First-principles data

Calculations on trigonal BaMg$_{2}$Sb$_{2}$ (#164) with r2SCAN+rVV10 and r2SCAN yield a wavenumber of the most intense Raman band of 73 1/cm, an area percentage of the strongest Raman peak of 64, a Raman efficiency (strongest line) of 2200 ×10⁻⁹ per cm per sr, a Raman efficiency summed over all modes of 3400 ×10⁻⁹ per cm per sr and a Tr(ε$_{∞}$)/3 of 8.78.

With HSE06 with spin–orbit coupling, we obtain for electrons in monoclinic K$_{2}$Ba$_{3}$Cu$_{2}$Sb$_{2}$S$_{10}$ (#12) a maximum PF/τ at 300 K of 8.4 ×10¹⁰ W/(m K² s), a maximum PF/τ at 600 K of 19 ×10¹⁰ W/(m K² s) and a maximum PF/τ at 900 K of 25 ×10¹⁰ W/(m K² s).

With r2SCAN+rVV10 and r2SCAN, we obtain for monoclinic Zr$_{2}$Se$_{3}$S$_{3}$ (#6) a dimensionless Fröhlich coupling strength for electrons of 0.573, an electron polaron stabilization energy of 18 meV, an electron effective mass including polaronic renormalisation of 0.85 m0, a Fröhlich electron-phonon coupling parameter for holes of 0.499, a polaronic binding energy of a hole of 16 meV and a polaron mass for holes of 0.55 m0.

Calculations on orthorhombic SrYGa$_{3}$O$_{7}$ (#35) with DFT (r2SCAN) yield an E_above_hull of 30 meV/atom, an E$_{coh}$ of 5.53 eV atom⁻¹ and a density ρ of 5.01 g/cm^3.

Calculations on LaZnAl2Si (I4mm) with DFT (r2SCAN) yield a free-carrier plasma frequency of 4.9 eV, an rms electron speed at E$_{F}$ of 0.62 ×10⁶ m/s, a total DOS at the Fermi level (both spins) of 0.48 per eV per atom, a total e–ph coupling constant of 0.54, an electron–phonon transport coupling constant λ$_{tr}$ of 0.54 and a λ$_{tr}$-weighted median phonon energy of 18 meV.

Calculations on holes in elpasolite-type (NH$_{4}$)$_{2}$NaGaF$_{6}$ with r2SCAN with spin–orbit coupling (remark: The holes are so heavy that they may hop rather than move in bands, which the calculation assumes) yield a Seebeck coefficient S at T = 900 K and doping concentration 1e+18 cm⁻³ of 916 uV/K, a Seebeck coefficient S at T = 900 K and doping concentration 1e+19 cm⁻³ of 718 uV/K, a Seebeck coefficient S at T = 900 K and doping concentration 1e+20 cm⁻³ of 520 uV/K and a Seebeck coefficient S at T = 900 K and doping concentration 1e+21 cm⁻³ of 321 uV/K.

With DFT (r2SCAN), we obtain for orthorhombic Sc$_{2}$Se (#63) a free-carrier plasma frequency of 2.4 eV, an rms electron speed at E$_{F}$ of 0.27 ×10⁶ m/s, a total DOS at the Fermi level (both spins) of 0.70 per eV per atom, a total e–ph coupling constant of 0.29, an electron–phonon transport coupling constant λ$_{tr}$ of 0.30 and a λ$_{tr}$-weighted median phonon energy of 20 meV.

Calculations on holes in monoclinic Cu$_{2}$ZnSiTeSe$_{3}$ (#8) with r2SCAN with spin–orbit coupling (remark: The undoped crystal's own electrons and holes change the coefficient by 10 μV/K or more up to 10¹⁸ per cm³ at 600 K and up to 10¹⁹ at 900 K, and the second set's often at heavier doping and lower temperature too. Those values, of which some even have their sign reversed, hang on the gap, and on giving electrons and holes the same relaxation time. r2SCAN usually makes a gap too narrow. HSE06 gives these bands a gap of 1.27 eV) yield a Seebeck coefficient S at T = 600 K and doping concentration 1e+18 cm⁻³ of 597 uV/K, a Seebeck coefficient S at T = 600 K and doping concentration 1e+19 cm⁻³ of 412 uV/K, a Seebeck coefficient S at T = 600 K and doping concentration 1e+20 cm⁻³ of 239 uV/K and a Seebeck coefficient S at T = 600 K and doping concentration 1e+21 cm⁻³ of 123 uV/K.

With DFT (r2SCAN), we obtain for orthorhombic Hf$_{2}$TiN (#71) a dω/dP of the highest-frequency phonon of 6.0 cm-1/GPa, a −d ln ω$_{max}$/d ln V of 1.56, a minimum mode Grüneisen parameter for frequencies at or above 50 cm-1 of 0.48 and a bulk modulus of 165 GPa.

Calculations on electrons in triclinic Sr$_{2}$P$_{4}$O$_{12}$·6H$_{2}$O (#2) with r2SCAN with spin–orbit coupling yield a Seebeck coefficient S at T = 300 K and doping concentration 1e+18 cm⁻³ of -408 uV/K, a Seebeck coefficient S at T = 300 K and doping concentration 1e+19 cm⁻³ of -217 uV/K and a Seebeck coefficient S at T = 300 K and doping concentration 1e+20 cm⁻³ of -70 uV/K.

With r2SCAN+rVV10, we obtain for rhombohedral CrGeSe$_{3}$ (#148) (remark: without LO-TO splitting) an ω$_{max}$(Γ) of 332 1/cm.

With DFT (r2SCAN), we obtain for monoclinic RbHgF$_{5}$ (#12) a Rb root mean square displacement (1D RMSD) at 0 K of 0.056 Å, a Hg root mean square displacement (1D RMSD) at 0 K of 0.039 Å and a F root mean square displacement (1D RMSD) at 0 K of 0.079 Å.

With DFT (r2SCAN), we obtain for orthorhombic Pd$_{2}$Si (dipalladium silicide) (#62) an average on-site force constant of Pd of 143 N/m and an average on-site force constant of Si of 155 N/m.

With DFT (r2SCAN), we obtain for Sc4RhGa12 (Im-3m) a free-carrier plasma frequency of 4.0 eV, an rms electron speed at E$_{F}$ of 0.65 ×10⁶ m/s, an Allen–Dynes logarithmically averaged phonon energy of 16 meV, a λ-weighted rms phonon frequency √⟨ω²⟩ of 19 meV, a product λ⟨ω²⟩ of electron-phonon coupling strength and mean-square phonon energy of 120 meV² and an energy below which phonons contribute 50% of the EPC constant λ of 17 meV.

Calculations on monoclinic Sr$_{6}$AlMo$_{3}$O$_{14}$ (#5) with r2SCAN+U and HSE06 yield a highest electromechanical coupling k² in the thickness-shear mode of 0.1 %, a highest transverse thin-film piezoelectric coefficient e$_{31}$,f of 0.24 C m⁻² and a largest piezoelectric energy harvesting (PEH) figure of merit of 0.26 GPa.

With DFT (r2SCAN), we obtain for Ca2MnWN4 (Pmn21) (at 300 K) a lattice thermal conductivity of 9.0 W/mK, a κ$_{lat}$ without phonon-isotope scattering of 9.0 W/mK, a lattice thermal conductivity of a polycrystal with 100 nm grains of 5.4 W/mK, a lattice heat diffusivity of 4.3 mm²/s, a C$_{V}$ of 2.09 MJ/(m³ K) and a heat-capacity-weighted anharmonic linewidth-to-frequency ratio in percent of 1.8.

With r2SCAN with spin–orbit coupling, we obtain for holes in monoclinic Cu$_{2}$CdSiTeS$_{3}$ (#8) (remark: The undoped crystal's own electrons and holes change the coefficient by 10 μV/K or more up to 10¹⁸ per cm³ at 900 K, and the second set's often at heavier doping and lower temperature too. Those values hang on the gap, and on giving electrons and holes the same relaxation time. r2SCAN usually makes a gap too narrow. HSE06 gives these bands a gap of 1.70 eV) a Seebeck coefficient S at T = 600 K and doping concentration 1e+18 cm⁻³ of 706 uV/K, a Seebeck coefficient S at T = 600 K and doping concentration 1e+19 cm⁻³ of 508 uV/K, a Seebeck coefficient S at T = 600 K and doping concentration 1e+20 cm⁻³ of 312 uV/K and a Seebeck coefficient S at T = 600 K and doping concentration 1e+21 cm⁻³ of 136 uV/K.

Calculations on rhombohedral BiNiO$_{3}$ (bismuth nickel oxide) (#146) with r2SCAN+U yield a Bi-projected mean phonon frequency of 125 1/cm, a Ni-projected mean phonon frequency of 217 1/cm and an O-projected mean phonon frequency of 385 1/cm.

Calculations on TlTmTe2 (R-3m) with r2SCAN+rVV10 and r2SCAN yield a wavenumber of the most intense Raman band of 122 1/cm, an area percentage of the strongest Raman peak of 73, a Raman efficiency (strongest line) of 1400 ×10⁻⁹ per cm per sr, a Raman efficiency summed over all modes of 1900 ×10⁻⁹ per cm per sr and a Tr(ε$_{∞}$)/3 of 8.95.

With DFT (r2SCAN), we obtain for LaY3V4O16 (C222) (remark: signs depend on the cell's orientation) a piezoelectric coefficient d$_{14}$ of 0.3 pC/N, a piezoelectric coefficient d$_{25}$ of -0.4 pC/N and a piezoelectric coefficient d$_{36}$ of -0.5 pC/N.

Calculations on perovskite TbVO$_{3}$ (#62) with r2SCAN+U yield a vibrational Helmholtz energy A$_{vib}$ at 50 K of 65 meV/atom, a vibrational Helmholtz energy A$_{vib}$ at 100 K of 64 meV/atom, a vibrational Helmholtz energy A$_{vib}$ at 200 K of 55 meV/atom, a vibrational Helmholtz energy A$_{vib}$ at 298 K of 39 meV/atom, a vibrational Helmholtz energy A$_{vib}$ at 600 K of -46 meV/atom and a vibrational Helmholtz energy A$_{vib}$ at 1000 K of -214 meV/atom.

Calculations on rhombohedral Sc$_{6}$MoO$_{12}$ (#148) with DFT (r2SCAN) yield a dimensionless Fröhlich coupling strength for electrons of 6.38 and an effective LO phonon energy ħω_LO of 77 meV.

Calculations on CaNiP₂O₇ (P1̄) with r2SCAN+U yield a Ca root mean square displacement (1D RMSD) at 298 K of 0.097 Å, a Ni root mean square displacement (1D RMSD) at 298 K of 0.077 Å, a P root mean square displacement (1D RMSD) at 298 K of 0.069 Å and an O root mean square displacement (1D RMSD) at 298 K of 0.089 Å.

With r2SCAN+U, we obtain for rhombohedral BiCr$_{3}$(BO$_{3}$)$_{4}$ (#155) a Bi-projected mean phonon frequency of 99 1/cm, a Cr-projected mean phonon frequency of 323 1/cm, a B-projected mean phonon frequency of 890 1/cm and an O-projected mean phonon frequency of 520 1/cm.